At the DFT (PBEsol) level, a neutral Pd vacancy (V<sub>Pd</sub>) (site 3 of 3) in orthorhombic Cu<sub>3</sub>Pd<sub>5</sub> [Cmmm] (32-atom supercell) shows a N(E) within ~0.4 eV of E<sub>F</sub> of 0.942 states/eV per atom.
At the HSE12 level, tetragonal Nb<sub>8</sub>Ta [I4/mmm] shows a N(E) within ~0.4 eV of E<sub>F</sub> of 1.095 states/eV per atom.
At the DFT (r2SCAN) level, the neutral Bi self-interstitial (Bi<sub>i</sub>) in cubic Bi<sub>2</sub>Pd<sub>3</sub>S<sub>2</sub> [I2<sub>1</sub>3] (28-atom supercell) shows a N(E) within ~0.4 eV of E<sub>F</sub> of 0.337 states/eV per atom.
According to hybrid DFT (HSE06), monoclinic Al<sub>2</sub>Mg<sub>5</sub>Ca [C2/m] has a N(E) within ~0.4 eV of E<sub>F</sub> of 0.298 states/eV per atom.